HSE06 ΔSCF on r²SCAN geometries run on h-boron nitride, point defect B(N), at the measured lattice, charge 0, atom: B with 3 N at 1.45 to 1.47 Å, 2.9 Å from the defect (remark: such values missed their lab check, which had only other elements) finished: B 1s core-level binding energy shift from the defect-free crystal = 0.11 eV
PBEsol run on palladium silicide [P-62m], randomly distributed Si_Pd substitutional defects, 3.2 defects per 100 lattice sites, i.e. 5% of the Pd sublattice (remark: a cell changed shape, which a film might not allow) finished: calculated density = 9.29 g/cm^3, volumetric strain with respect to the ideal crystal with an equal number of sites (error bar of at least 0.5 percentage points) = 0.2 %
r²SCAN+rVV10 run on Si32C16O48H32 model of organosilicate glass (SiCOH) in which one bridge in four is CH2, reaction Si-O + H2O → Si-OH + H-O of one molecule with one Si-O bond, with the unreacted molecule next to a single site chosen for low TS energy (bond length 1.63 Å, attacked Si bound to 3 O and 1 C, leaving O bound to 2 Si at 138° to the bond) (remark: the glass is a bond-switching model) finished: Si–O distance (attacked atom to leaving atom) = 1.64 Å, d(Si–O) between the attacked atom and the O from the molecule = 4.11 Å, d(O_molecule–H_transferred) = 0.97 Å, O···H distance (leaving atom to transferred atom) = 2.22 Å
LC-ωPBE-D3(BJ)/SMD//B3LYP-D4 run on the aqueous cleavage of the Si-O bond of Si(CH2NH2)(OH)2-OSiH3 (a cluster model of a low-k film or a silane's monolayer) by water (helped by H3PO4), 3 further explicit waters, etchant at 1 mol/L, associative path (remark: this method missed its lab check) finished: Gibbs free energy barrier at 25 °C (largest rise from the reactants or any preceding minimum) = 48.0 kJ mol⁻¹, log10 of the pseudo-first-order Eyring rate constant per bond in s⁻¹ at 25 °C and 1 mol/L etchant = 4.4